With MACE-MPA-0 (machine-learned potential), we obtain for orthorhombic La2RhC (Immm) a formation energy per atom of -0.34 eV per atom.